## Zr2PtH2 (I4/mmm)
SevenNet-0 (machine-learned potential) results
arithmetic mean of the Voigt and Reuss shear moduli: 20.90 GPa
aggregate Young's modulus Y (VRH): 59.92 GPa
C11: 150.4 GPa
C12: 138.8 GPa
C13: 144.9 GPa
C33: 253.8 GPa

## Cd₃BeSe₂Te₂ (Cmm2, #35)
PET-OMAD-S (machine-learned potential) results
arithmetic mean of the Voigt and Reuss shear moduli: 17.30 GPa
aggregate Young's modulus Y (VRH): 46.47 GPa
Poisson's ratio (Voigt–Reuss–Hill average): 0.343
polycrystalline longitudinal sound velocity: 3.570 km s⁻¹
polycrystalline transverse sound velocity: 1.745 km s⁻¹
θD from elastic constants: 192.8 K

## Ta₂BaO₆ (P3̄1m, #162)
SevenNet-l3i5 (machine-learned potential) results
arithmetic mean of the Voigt and Reuss shear moduli: 40.23 GPa
aggregate Young's modulus Y (VRH): 105.8 GPa
C11: 212.7 GPa
C12: 113.4 GPa
C13: 51.16 GPa
C33: 98.61 GPa

## GaLuO₃ (R32, #155)
PET-MAD-S 1.6 (machine-learned potential) results
arithmetic mean of the Voigt and Reuss shear moduli: 78.62 GPa
aggregate Young's modulus Y (VRH): 206.6 GPa
C11: 317.5 GPa
C12: 154.6 GPa
C13: 119.5 GPa
C33: 257.6 GPa